Calculated properties

Q: What does r2SCAN give for Dy2O2(CN2) (P-3m1) (at 300 K)?
A: The wavenumber below which modes carry 50% of the heat in a polycrystal with 100 nm grains is 92 1/cm and the wavenumber below which modes carry 90% of the heat in a polycrystal with 100 nm grains is 183 1/cm.

Q: What does r2SCAN give for GaCrSe3 (Pnma) (at 300 K)?
A: The wavenumber below which modes carry 50% of the heat in a polycrystal with 100 nm grains is 62 1/cm and the wavenumber below which modes carry 90% of the heat in a polycrystal with 100 nm grains is 108 1/cm.

Task: estimate the r2SCAN result for SrHf(BO3)2 (R-3) (at 600 K).
Answer: wavenumber below which modes carry 50% of the heat in a polycrystal with 100 nm grains 70 1/cm and wavenumber below which modes carry 90% of the heat in a polycrystal with 100 nm grains 242 1/cm

Q: What does r²SCAN+U give for Sr4NiO6 (R-3c) (at 600 K)?
A: The wavenumber below which modes carry 50% of the heat in a polycrystal with 100 nm grains is 76 1/cm and the wavenumber below which modes carry 90% of the heat in a polycrystal with 100 nm grains is 226 1/cm.

Task: estimate the r²SCAN+rVV10 result for BiSbSe3 (Pnma) (at 300 K).
Answer: wavenumber below which modes carry 50% of the heat in a polycrystal with 100 nm grains 27 1/cm and wavenumber below which modes carry 90% of the heat in a polycrystal with 100 nm grains 99 1/cm

Q: What does r2SCAN give for A-type Lu2O3 (at 300 K)?
A: The wavenumber below which modes carry 50% of the heat in a polycrystal with 100 nm grains is 89 1/cm and the wavenumber below which modes carry 90% of the heat in a polycrystal with 100 nm grains is 405 1/cm.

Q: What does r2SCAN give for Sr2AlRuO6 (Fm-3m) (at 600 K)?
A: The wavenumber below which modes carry 50% of the heat in a polycrystal with 100 nm grains is 150 1/cm and the wavenumber below which modes carry 90% of the heat in a polycrystal with 100 nm grains is 380 1/cm.

Q: What does r2SCAN give for KCu(CO3)F (Pmc21) (at 300 K)?
A: The wavenumber below which modes carry 50% of the heat in a polycrystal with 100 nm grains is 64 1/cm and the wavenumber below which modes carry 90% of the heat in a polycrystal with 100 nm grains is 259 1/cm.

Q: What does r2SCAN give for Mg3MoO6 (R3) (at 600 K)?
A: The wavenumber below which modes carry 50% of the heat in a polycrystal with 100 nm grains is 93 1/cm and the wavenumber below which modes carry 90% of the heat in a polycrystal with 100 nm grains is 282 1/cm.

Task: estimate the r2SCAN result for RbBa2BiO5 (Immm) (at 300 K).
Answer: wavenumber below which modes carry 50% of the heat in a polycrystal with 100 nm grains 76 1/cm and wavenumber below which modes carry 90% of the heat in a polycrystal with 100 nm grains 341 1/cm

Q: What does r2SCAN give for Pd21Ge8 (I41/a) (at 300 K)?
A: The wavenumber below which modes carry 50% of the heat in a polycrystal with 100 nm grains is 30 1/cm and the wavenumber below which modes carry 90% of the heat in a polycrystal with 100 nm grains is 123 1/cm.

Task: estimate the r2SCAN result for Hf5Si4 (P41212) (at 600 K).
Answer: wavenumber below which modes carry 50% of the heat in a polycrystal with 100 nm grains 60 1/cm and wavenumber below which modes carry 90% of the heat in a polycrystal with 100 nm grains 85 1/cm